With PBE, we obtain for Pb2SSe [R-3m] a mean atomic volume of 28.4 Å³/atom.